Calculated properties

Crystal	Symmetry	Case	Theory	Remark	Result
4H-SiC (P63mc) with Sb on 0.781% of the C sites (3.8×10²⁰ cm⁻³)	-	periodic array of neutral dopants, site beside 4 Si (hexagonal), at the undoped r2SCAN lattice, site symmetry 3m	r2SCAN meta-GGA	the same calculation in HSE06 missed its lab check; another form is close in energy, and other methods may prefer it	[m_opt(SOC) − m_opt(no SOC)]/m_opt(no SOC) for the rigid-band pristine host with the same number of electrons 0.0 %
zincblende SiGe	F-43m	interstitial vanadium atom, an ordered alloy, charge +1, spin 2, about Td symmetry, nucleus: Si with 4 Ge at 2.40 Å, 9.91 Å from the atom with the most spin, mean of 12 alike	HSE06 hybrid DFT	the ground state is unsure; a mean over unlike nuclei or directions; the isotropic part lacks core polarization	²⁹Si HFC A_xx (principal value of smallest magnitude) -0.41 MHz; median-magnitude eigenvalue of A(²⁹Si) -0.44 MHz; largest-magnitude principal component of A(²⁹Si) -0.50 MHz